Calculated properties

Task: estimate the rev-vdW-DF2 result for ordered LaYTe0.5Se1.5At2 (space group Cm).
Answer: ΔE_f -1.64 eV per atom

Q: What does r²SCAN+rVV10 give for the zirconium cobalt arsenide ZrCo2As2 (space group I4/mmm)?
A: The ΔE_f is -0.50 eV per atom.